DFT results

| Crystal | Case | Theory | Remark | Result |
|---|---|---|---|---|
| orthorhombic Pca2_1 Hf0.5Zr0.5O2 with Al and Y on 6.25% and 6.25% of the cation sites and compensating V_O on 3.12% of the O sites | σ = 0, Hf14Zr14Al2Y2O62 SQS (one configuration), homogeneous P reversal through Pbcm, O anions traversing the metal planes | LDA | not checked against measurements | ferroelectric switching barrier 139.9 meV per formula unit; energy of the switched state relative to the initial state, with the dopant sites unchanged 4.6 meV per formula unit; P_s along c (ΔP/2) 76.4 μC/cm2 |
| Hf0.5Zr0.5O2:Mg (Pca2₁, 3.12% cation-site substitution, 1.56% of O sites vacant for charge balance) | (001) film, +2% biaxial strain, Zr16Hf15MgO63 SQS cell, homogeneous polarization switching with polar and spacer layers interchanged | r2SCAN | not checked against measurements | ferroelectric switching barrier 12.0 meV per formula unit; energy of the switched state relative to the initial state, with the dopant sites unchanged 10.1 meV per formula unit; P_s along c (ΔP/2) 39.6 μC/cm2 |
| Ti-alloyed polar Pca2₁ HfO2 with Ti on 6.25% of cation sites | stress-free, one Hf30Ti2O64 SQS, homogeneous ferroelectric reversal along the tetragonal-mediated path | PBEsol | not checked against measurements | ferroelectric switching barrier 73.0 meV per formula unit; energy of the switched state relative to the initial state, with the dopant sites unchanged 1.9 meV per formula unit; P_s along c (ΔP/2) 54.6 μC/cm2 |
| wurtzite Al0.67Sc0.33N alloyed with Ga at 8.33% of the cation sites | Al28Sc16Ga4N48 SQS (one configuration), (0001) film strained biaxially by -3%, homogeneous +P to -P or reverse switching through the layered hexagonal structure | LDA | not checked against measurements | ferroelectric switching barrier 436.5 meV per formula unit; energy of the switched state relative to the initial state, with the dopant sites unchanged 1.2 meV per formula unit |
| Be/Sn co-substituted wurtzite GaN with cation-site fractions of 16.7% Be and 16.7% Sn | fully relaxed, one Ga32Be8Sn8N48 SQS, uniform switching through the layered hexagonal (P6_3/mmc) structure | r2SCAN+rVV10 | not checked against measurements | ferroelectric switching barrier 396.7 meV per formula unit; energy of the switched state relative to the initial state, with the dopant sites unchanged 0.8 meV per formula unit; P_s along c (ΔP/2) 133.7 μC/cm2 |
| Mg/Hf co-substituted wurtzite Al0.67Sc0.33N with cation-site fractions of 8.33% Mg and 8.33% Hf | fully relaxed, one Al24Sc16Hf4Mg4N48 SQS, uniform switching through the layered hexagonal (P6_3/mmc) structure | r2SCAN | not checked against measurements | ferroelectric switching barrier 33.5 meV per formula unit; energy of the switched state relative to the initial state, with the dopant sites unchanged 4.7 meV per formula unit; P_s along c (ΔP/2) 92.3 μC/cm2 |
| wurtzite Al0.67Sc0.33N alloyed with La at 16.7% of the cation sites | (0001) epitaxial film, 0% biaxial strain, alloy modeled by one Al24Sc16La8N48 SQS, polarization reversal of 48 formula units along the lowest path found without constraints | LDA | not checked against measurements | ferroelectric switching barrier 34.6 meV per formula unit |
| o-HfO2 (Pca2₁, polar) with 1.56% of O sites vacant and uncompensated | (111) film at 0% biaxial strain, Hf32O63 cell, lowest unconstrained path found for polarization reversal in 32 formula units | r2SCAN | not checked against measurements; a path that begins at a vacancy wasn't tried | ferroelectric switching barrier 56.3 meV per formula unit |
| wurtzite-type Al0.75Sc0.25N containing Hf at 6.25% of cation sites and charge-balancing cation vacancies at 2.08% of cation sites | zero stress, single Al32Sc12Hf3N48 SQS, lowest-energy unconstrained switching path found, 48 f.u. reversed | r2SCAN+rVV10 | not checked against measurements | ferroelectric switching barrier 52.9 meV per formula unit |
| B4 Al0.83Sc0.17N with 2.08% cation deficiency and 2.08% nitrogen deficiency in the form of charge-compensating vacancies | zero stress, single Al39Sc8N47 SQS, lowest-energy unconstrained switching path found, 48 f.u. reversed | r2SCAN+rVV10 | not checked against measurements | ferroelectric switching barrier 65.3 meV per formula unit |
| polar orthorhombic (Pca21) ZrO2 with Al on 12.5% of the cation sites and Ta on 12.5% of the cation sites | stress-free, one quasi-random Zr24Al4Ta4O64 cell, lowest unconstrained path found for polarization reversal in 32 formula units | r2SCAN+rVV10 | not checked against measurements | ferroelectric switching barrier 3.5 meV per formula unit |
| wurtzite AlN | (0001) film at -2% biaxial strain, uniform polarization reversal through the layered hexagonal structure | HSE06 on r2SCAN+rVV10 geometries | not checked against measurements | ferroelectric switching barrier 603.5 meV per formula unit |
| wurtzite Al0.83Sc0.17N with In on 2.08% of the cation sites | stress-free, one quasi-random Al39Sc8InN48 cell, uniform polarization reversal through the layered hexagonal structure | PBEsol | not checked against measurements | ferroelectric switching barrier 128.2 meV per formula unit; energy of the switched state relative to the initial state, with the dopant sites unchanged 1.2 meV per formula unit; P_s along c (ΔP/2) 123.1 μC/cm2 |
| polar orthorhombic (Pca21) Hf0.5Zr0.5O2 with Sc on 6.25% of the cation sites and compensating vacancies on 1.56% of the O sites | (111) film at -1% biaxial strain, one quasi-random Hf15Zr15Sc2O63 cell, lowest unconstrained path found for polarization reversal in 32 formula units | r2SCAN+rVV10 | not checked against measurements | ferroelectric switching barrier 35.4 meV per formula unit |
| Hf0.5Zr0.5O2:Sc (Pca2₁, 6.25% cation-site substitution, 1.56% of O sites vacant for charge balance) | at zero stress, one Hf15Zr15Sc2O63 SQS realization, spatially uniform switching, roles of polar and spacer layers exchanged | r2SCAN+rVV10 | not checked against measurements; another path to the same state is lower | ferroelectric switching barrier 105.9 meV per formula unit |
| polar orthorhombic ZrO2 (space group Pca2_1) with 3.12% of the cations replaced by Ga and 3.12% by Ta | σ = 0, Zr30GaTaO64 SQS (one configuration), homogeneous P reversal through Pbcm, O anions traversing the metal planes | HSE06 on r2SCAN+rVV10 geometries | not checked against measurements | ferroelectric switching barrier 161.9 meV per formula unit |
| wurtzite GaN with Be on 2.08% of the cation sites and O on 2.08% of the anion sites | stress-free, one quasi-random Ga47BeN47O cell, lowest unconstrained path found for polarization reversal in 48 formula units | HSE06 on r2SCAN+rVV10 geometries | not checked against measurements | ferroelectric switching barrier 110.1 meV per formula unit |
| wurtzite Al0.83Sc0.17N alloyed with Lu at 2.08% of the cation sites | fully relaxed, one Al39Sc8LuN48 SQS, uniform switching through the layered hexagonal (P6_3/mmc) structure | LDA | not checked against measurements | ferroelectric switching barrier 109.9 meV per formula unit; energy of the switched state relative to the initial state, with the dopant sites unchanged 1.1 meV per formula unit; P_s along c (ΔP/2) 123.1 μC/cm2 |
| polar orthorhombic HfO2 (space group Pca2_1) with 12.5% of the cations replaced by Y and 12.5% by Ta | stress-free, one Hf24Y4Ta4O64 SQS, homogeneous ferroelectric reversal along the tetragonal-mediated path | r2SCAN | not checked against measurements | ferroelectric switching barrier 54.2 meV per formula unit; energy of the switched state relative to the initial state, with the dopant sites unchanged -2.5 meV per formula unit; P_s along c (ΔP/2) 50.8 μC/cm2 |
| polar orthorhombic Hf0.5Zr0.5O2 (space group Pca2_1) with 12.5% of the cations replaced by La and 12.5% by Nb | stress-free, one Hf12Zr12La4Nb4O64 SQS, homogeneous ferroelectric reversal along the tetragonal-mediated path | HSE06 on r2SCAN+rVV10 geometries | not checked against measurements | ferroelectric switching barrier 4.7 meV per formula unit |
| wurtzite Al0.67Sc0.33N alloyed with La at 8.33% of the cation sites | (0001) epitaxial film, +3% biaxial strain, alloy modeled by one Al28Sc16La4N48 SQS, polarization reversal of 48 formula units along the lowest path found without constraints | r2SCAN | not checked against measurements | ferroelectric switching barrier 39.0 meV per formula unit |
| polar orthorhombic (Pca21) ZrO2 with uncompensated vacancies on 1.56% of the O sites | stress-free, Zr32O63 cell, lowest unconstrained path found for polarization reversal in 32 formula units | r2SCAN | not checked against measurements; a path that begins at a vacancy wasn't tried | ferroelectric switching barrier 39.2 meV per formula unit |
| wurtzite AlN alloyed with Sc at 25% of the cation sites | Al36Sc12N48 SQS (one configuration), (0001) film strained biaxially by -2%, homogeneous +P to -P or reverse switching through the layered hexagonal structure | r2SCAN+rVV10 | not checked against measurements | ferroelectric switching barrier 438.7 meV per formula unit; energy of the switched state relative to the initial state, with the dopant sites unchanged 4.2 meV per formula unit |
| polar orthorhombic (Pca21) HfO2 with Ca on 3.12% of the cation sites and compensating vacancies on 1.56% of the O sites | (001) film at +3% biaxial strain, one quasi-random Hf31CaO63 cell, uniform polarization reversal with oxygen crossing the cation planes, through Pbcm | HSE06 on r2SCAN+rVV10 geometries | not checked against measurements | ferroelectric switching barrier 209.4 meV per formula unit |